Simulation summary

crystal & case & functional & remark & result \\
\hline
monoclinic HfO$_{2}$ & Lu–Ta complex ($\mathrm{Lu_{Hf}}$–$\mathrm{Ta_{Hf}}$), charge -1, spin 1/2, about C1 symmetry, nucleus: O with 1 Hf at 2.00 Å, 1 Ta at 2.02 Å and 1 Lu at 2.25 Å, 2.02 Å from the atom with the most spin & HSE06 & - & principal ¹⁷O hyperfine value (smallest in size) -2.89 MHz; principal ¹⁷O hyperfine value (middle in size) 8.17 MHz; principal ¹⁷O hyperfine value (largest in size) 8.85 MHz; core-polarization part of the isotropic ¹⁷O hyperfine coupling 1.05 MHz \\
regular O atom (as a self-trapping site) near the interface of amorphous Al2O3 on amorphous InGa3Zn2O8 & z = 5.8 Å into a-InGa$_{3}$Zn$_{2}$O$_{8}$ (z = 0 at interface 1), bonding neighbors: 1 Ga, 2 In & HSE06 & one site in one model & net spin moment (charge state 0) 0.00 μB \\